Compound	Symmetry	Functional	Result
TiVInC	P-3m1	DFT-r2SCAN	electrons per atom (filled shells, In 5p) 2.3; band centre from the Fermi level (filled shells, In 5p) -3.29 eV; electrons per atom (filled shells, C 2p) 3.3; band centre from the Fermi level (filled shells, C 2p) -4.09 eV
BaCaPt2As2	P-3m1	DFT-r2SCAN	electrons per atom (filled shells, Ba 5p) 6.0; band centre from the Fermi level (filled shells, Ba 5p) -13.35 eV; electrons per atom (filled shells, Pt 5d) 9.2; band centre from the Fermi level (filled shells, Pt 5d) -3.05 eV; electrons per atom (filled shells, As 4s) 1.7; band centre from the Fermi level (filled shells, As 4s) -11.17 eV
Cs2MnF5	P4/mmm, #123	r2SCAN+U	electrons per atom (filled shells, Cs 5p) 6.0; band centre from the valence band top (filled shells, Cs 5p) -6.51 eV; electrons per atom (filled shells, Mn 3d) 4.8; band centre from the valence band top (filled shells, Mn 3d) -3.35 eV; electrons per atom (filled shells, F 2p) 5.7; band centre from the valence band top (filled shells, F 2p) -3.25 eV
Rh3PtSn4	Pm, #6	DFT-r2SCAN	electrons per atom (filled shells, Sn 5p) 2.4; band centre from the Fermi level (filled shells, Sn 5p) -3.45 eV
RhPdBi6	C2/m, #12	r2SCAN+rVV10	electrons per atom (filled shells, Rh 4d) 8.4; band centre from the Fermi level (filled shells, Rh 4d) -2.70 eV; electrons per atom (filled shells, Pd 4d) 9.2; band centre from the Fermi level (filled shells, Pd 4d) -3.74 eV; electrons per atom (filled shells, Bi 6s) 1.8; band centre from the Fermi level (filled shells, Bi 6s) -11.09 eV
CeUSbN2	I4mm, #107	DFT-r2SCAN	electrons per atom (filled shells, N 2p) 3.6; band centre from the Fermi level (filled shells, N 2p) -3.61 eV
Sc2Ag3Ga2	Cmmm	DFT-r2SCAN	electrons per atom (filled shells, Ga 4p) 2.5; band centre from the Fermi level (filled shells, Ga 4p) -3.23 eV
Ho(OH)2Cl	P21/m	r2SCAN+rVV10	electrons per atom (filled shells, Cl 3p) 5.5; band centre from the valence band top (filled shells, Cl 3p) -1.47 eV